[optB88-vdW on rev-vdW-DF2 geometries] adsorbate-free Co(0001) surface, ordered monolayer of the alkyne C14H26 (R-C≡CH → RCC* + ½ H2, R = dodecyl), 4.76 molecules per nm², 1 per cell (remark: not checked against measurements; uncertain by about 0.2 μB): change in the ferromagnetic slab's spin moment on coating = -1.4 μB per molecule